Formula  Symmetry  System  Functional  Remark  Result
perovskite SrTiO3 with 2 Nb for Ti and 1 Sr vacancy in 4 formula units  -  lowest arrangement found, stress-free, space group C2, pseudocubic axes a ≤ b ≤ c  r2SCAN+rVV10  not checked against measurements; omits the quantum motion that keeps real SrTiO3 non-polar; includes local shifts around the defects  average polar displacement of Ti along a 0.000 Å; average polar displacement of Ti along b 0.000 Å; polar displacement parallel to c averaged over titanium sites 0.099 Å
3C-SiC  F-43m  B on C's site next to B on C's site, in its lowest form at each charge  DFT (r2SCAN)  not checked against measurements  V_rel (q = 0) 8.9 Å3; min. slope of formation energy vs. (001) biaxial tensile strain across orientational variants of the defect, charge 0 -240 meV/%; biaxial strain coefficient of the defect formation energy ((001) plane, tensile positive), highest value over all orientations, charge state 0 -30 meV/%; minimum ∂E_form/∂ε over orientations, uniaxial tension along [110] with lateral relaxation, charge state 0 -135 meV/%; maximum ∂E_form/∂ε over orientations, uniaxial tension along [110] with lateral relaxation, charge state 0 103 meV/%
Si2Zr  Cmcm, No. 63  randomly placed Si vacancies, 5.9 per 100 lattice sites, or 9% of the Si sites  DFT (PBEsol)  -  root-mean-square displacement of atoms from their ideal lattice positions 0.09 Å; largest principal strain against the perfect crystal at equal volume (in any cell, uncertain by up to 2 points) 0.6 %
O vacancy near the interface of monoclinic HfO2(001) on amorphous SiO2  -  0.2 Å into the monoclinic HfO2 from interface 1, at a site bonded to 2 Hf + 1 Si  DFT (r2SCAN)  one site in one model; one charge is only metastable; the defect moves or rebonds away from this site; the same calculation in HSE06 missed its lab check  height of the +2/+1 charge-state transition level above the valence band maximum of monoclinic HfO2 4.80 eV
reaction MoCl* → Mo* + Cl* on Mo/N-terminated β-Mo2N(001)  -  -  r2SCAN+rVV10//rev-vdW-DF2  the same calculation in rev-vdW-DF2 missed its lab check  intrinsic activation energy of the surface step, from the adsorbed reactant 0.54 eV
elementary step SiClN(CH3)2* → N(CH3)2* + SiCl* on the Ru/Si-terminated (110) surface of RuSi in the CsCl structure type  -  -  harmonic transition-state theory on RPBE//rev-vdW-DF2  -  log10 of the forward rate constant in s⁻¹ at 200 °C 2.8; log10 of the forward rate constant in s⁻¹ at 300 °C 4.7; log10 of the forward rate constant in s⁻¹ at 400 °C 6.0; log₁₀(k_−1/s⁻¹), reverse step, per site with θ = 1 for each reacting adsorbate, T = 300 °C 11.9
SiO2 (amorphous)  -  reaction Si-O + H2S → Si-SH + H-O of one molecule with one Si-O bond, at one 1.64 Å bond picked for a low product, with the attacked Si bonded to 4 O, and the leaving O to 2 Si at an angle of 128° to the bond  rev-vdW-DF2 on r2SCAN+rVV10 geometries  not checked against measurements; a learned potential made the glass  insertion energy of the intact molecule from the gas phase to a site beside the bond in the empty glass -0.30 eV
gas-phase dissociative ionization e⁻ + Mo(CO)4(NMe3) → Mo(CO)3(NMe3)⁺ + CO + 2 e⁻  -  -  B2GP-PLYP-D3(BJ)//ωB97X-D3(BJ)  not checked against measurements  0 K thermochemical limit for the reaction 8.71 eV